r2SCAN+rVV10 predicts that the band of the O-H stretch of hydrogen-bonded OH bonded to Si (one mode per cell) at the reacting site before the step Al-O-H* + Hf(NMe2)4 → Al-O-Hf(NMe2)3* + HNMe2 (earlier: AlMe3 monomer binds at O-H and loses Me as CH4, then H2O replaces the grafted group's Me with OH, releasing CH4 (twice)) on low-cristobalite SiO2(101) (single-silanol coverage: 4.9 nm⁻²) (1.6 nm² cell) has an average length of the stretching bonds of 0.991 angstrom, an interatomic force constant along the bond axis, from the Cartesian Hessian of 36.9 eV/Å² and a length of the H···O hydrogen bond of 1.73 angstrom.

r2SCAN+rVV10 predicts that the band of the antisymmetric N-H stretch of NH2 bonded to Si (the higher in wavenumber of 2 such; one mode per cell) at the reacting site after the step N-H* + SiMe3(NMe2) → N-SiMe3* + HNMe2 on NH2/NH-terminated amorphous Si3N4 (4.3 NH2/nm², 4.3 NH/nm²) (1.2 nm² cell) (remark: one small patch, and a learned potential made the glass; the product may have lower forms) has an average length of the stretching bonds of 1.012 angstrom and an interatomic force constant along the bond axis, from the Cartesian Hessian of 41.7 eV/Å².

rev-vdW-DF2 gives the band of the O-H stretch of weakly hydrogen-bonded OH bonded to Hf (2 modes per cell) at the reacting site after the step Mo(CO)6 → Mo(CO)5* + CO on hydroxylated (-111) face of monoclinic-phase HfO2 with singly coordinated OH at 2.3 nm⁻² and bridging OH at 2.3 nm⁻² (1.3 nm² cell) (remark: the product may have lower forms) an average length of the stretching bonds of 0.973 angstrom.

DFT-PBEsol predicts that the band of the Mo-F stretch of F bonded to Mo and W (4 modes per cell) at the reacting site before the step WF5* → WF4* + F* (earlier: WF6 dissociates at its bond to F) on bare (110)-oriented Mo (1.1 nm² cell) has an average length of the stretching bonds of 2.189 angstrom.

rev-vdW-DF2 predicts that the band of the antisymmetric Al-N stretch of NH bonded to three Al (one mode per cell) at the reacting site after the step N-H* + Hf(NEtMe)4 → N-Hf(NEtMe)3* + HNEtMe on AlN(10-10) slab with a single H adsorbed on every top-layer N and a single NH2 on every top-layer Al (0.9 nm² cell) (remark: the product may have lower forms) has an average length of the stretching bonds of 1.891 angstrom.

DFT-PBEsol predicts that the band of the symmetric Si-Cl stretch of Cl bonded to Si (one mode per cell) at the reacting site after the step SiH2Cl2(g) → SiHCl2* + H* (at the two atoms of one dimer (bare Si and bare C)) on bare silicon (001) surface with a 2×1 reconstruction (2.4 nm² cell) (remark: the product may have lower forms) has an average length of the stretching bonds of 2.059 angstrom.

r2SCAN+rVV10 predicts that the band of the symmetric Ir-Si stretch of SiH bonded to three Ir (one mode per cell) at the reacting site after the step SiH3* → SiH2* + H* (earlier: SiH4 dissociates at its bond to H) on bare (111)-oriented Ir (1.0 nm² cell) (remark: one H had left the Si atom beforehand, which the equation doesn't show; the product may have lower forms) has an average length of the stretching bonds of 2.314 angstrom and an interatomic force constant along the bond axis, from the Cartesian Hessian of 9.8 eV/Å².

r2SCAN+rVV10 gives the band of the S-H stretch of weakly hydrogen-bonded SH2 bonded to Zn (the higher in wavenumber of 2 such; one mode per cell) at the reacting site after the step S-H* + MoO2Cl2 → S-MoO2Cl* + HCl on mixed adlayer of H2S, SH and H on sphalerite-structure ZnS(110), formed by adsorbing one molecule per top-layer Zn and dissociating a third of the molecules (1.2 nm² cell) (remark: the product may have lower forms) an average length of the stretching bonds of 1.356 angstrom, an interatomic force constant along the bond axis, from the Cartesian Hessian of 22.3 eV/Å² and a length of the H···S hydrogen bond of 2.47 angstrom.

rev-vdW-DF2 gives the band of the antisymmetric Cu-O stretch of O bonded to three Cu (2 modes per cell) at the reacting site after the step RuO4 → RuO3* + O* on bare (111)-oriented Cu (0.9 nm² cell) (remark: the product may have lower forms) an average length of the stretching bonds of 1.883 angstrom.

r2SCAN+rVV10 predicts that the band of the symmetric Ru-F stretch of F bonded to three Ru (one mode per cell) at the reacting site before the step F* + SiF3* → SiF4 (earlier: SiF4 dissociates at its bond to F) on bare (0001)-oriented Ru (1.0 nm² cell) has an average length of the stretching bonds of 2.247 angstrom and an interatomic force constant along the bond axis, from the Cartesian Hessian of 2.1 eV/Å².

r2SCAN+rVV10 predicts that the band of the antisymmetric W-O stretch of O bonded to Mo and two W (one mode per cell) at the reacting site before the step MoO2Cl* → MoO2* + Cl* (earlier: MoO2Cl2 dissociates at its bond to Cl) on bare (110)-oriented W (1.1 nm² cell) (remark: other bonds also changed, which the equation doesn't show) has an average length of the stretching bonds of 2.160 angstrom and an interatomic force constant along the bond axis, from the Cartesian Hessian of 5.9 eV/Å².

r2SCAN+rVV10 gives the band of the Zn-O stretch of OH bonded to Zn (one mode per cell) at the reacting site after the step O-H* + HfCl4 → O-HfCl3* + HCl on hydroxylated wurtzite ZnO(0001) (5.6 bridging OH/nm²) (1.1 nm² cell) (remark: the slab has an unscreened polarization field; the product may have lower forms) an average length of the stretching bonds of 1.917 angstrom and an interatomic force constant along the bond axis, from the Cartesian Hessian of 9.4 eV/Å².